r2SCAN on r2SCAN+rVV10 geometries predicts that V_O point defect at the 180° DW on (010) in o-HfO2 (Pca2_1) (wall without tetragonal-mode reversal or polar-layer shift, moving with O kept inside its metal tetrahedron, one q = +2 defect per 106 Å² of wall, located at (0.25, 0.75, 0.25) in the non-polar parent cell, 3-fold O site) (remark: not checked against measurements) has a pristine-wall migration barrier for the same area of wall of 0.560 eV.

PBEsol on r2SCAN+rVV10 geometries gives an Y_Hf–V_O pair at the 180° domain wall lying in the (100) plane of the polar o-phase (Pca2₁) of Hf0.5Zr0.5O2 (with the tetragonal pattern reversed and the polar layers in register, cations ordered in planes that alternate along c, charge +1, defect at (0, 0, 0) and (0.25, -0.25, -0.25) of the non-polar parent's cell, 3-fold O site, one defect per 51 Å² of wall, wall moving with oxygen crossing the cation plane) (remark: not checked against measurements) a pristine-wall migration barrier for the same area of wall of 0.116 eV.